{"compound": "LaRhSn(10-10) surface", "space_group": "#189", "system": "6.4 Å thick layer", "method": "GGA-PBEsol", "E_surf [J/m^2]": 1.19}
{"compound": "Si7C3Ge4", "space_group": "#1", "system": "Bi on the Si site (Bi_Si) (site 6 of 7), 1 out of 14", "method": "GGA-PBEsol", "substitution energy [eV]": 1.78}
{"compound": "SrCaCuSb", "space_group": "#119", "method": "SevenNet-l3i5+D3(BJ) (machine-learned potential)", "bulk modulus B0 [GPa]": 45}
{"compound": "RbCdIrCl6", "space_group": "#149", "system": "neutral F interstitial (F_i), 27-atom simulation cell", "method": "r²SCAN", "calculated width of the largest electronic gap close to EF [eV]": 2.277, "calculated energy gap between occupied and unoccupied states [eV]": 0.000}
{"compound": "Pd8Al", "system": "thin film exposing the (001) face, film thickness ~8 Å", "method": "r²SCAN", "work function φ [eV]": 4.96}
{"compound": "Hf4CuGa", "space_group": "P4/mcc", "system": "(101) surface, 8.1 Å film", "method": "PET-OMat-S (machine-learned potential)", "E_surf [J/m^2]": 1.70}
{"compound": "WPt5Cu4", "space_group": "#123", "method": "EAM (force field)", "lowest optical phonon frequency at Γ (imaginary shown as negative) [cm-1]": 37.24}
{"compound": "ScMnRuSi2", "space_group": "I-4m2", "system": "neutral Si vacancy, 25-atom cell, from the pure elements", "method": "MACE-MPA-0 (machine-learned potential)", "energy of formation [eV]": 2.92}
{"compound": "Zr2VSi2", "space_group": "#127", "system": "neutral missing Zr atom (Va_Zr), 30 atoms per supercell, pure elements as reference", "method": "r2SCAN-L", "remark": "doubtful: it includes the strain energy of another functional's geometry", "energy of formation [eV]": 4.22}
{"compound": "CaY4Pt5", "space_group": "P4/mmm", "method": "PET-OMAD-S (machine-learned potential)", "single-crystal elastic constant C44 [GPa]": 39.13, "Hill-averaged Poisson ratio": 0.330, "longitudinal acoustic velocity (polycrystalline average) [km s⁻¹]": 3.674, "transverse acoustic velocity vT in polycrystalline form [km s⁻¹]": 1.853, "Debye temperature ΘD from the average sound velocity [K]": 225.7}
{"compound": "Ti3S(110) surface", "space_group": "#63", "system": "9.4 Å thick layer", "method": "LDA", "work function φ [eV]": 3.55}
{"compound": "CaPbTi2O6", "space_group": "#38", "system": "neutral missing O atom (v_O) (site 3 of 4), 30-atom simulation cell", "method": "HSE", "average outward displacement of the defect's nearest neighbors [Å]": 0.072, "largest host-atom relaxation distance [Å]": 0.372}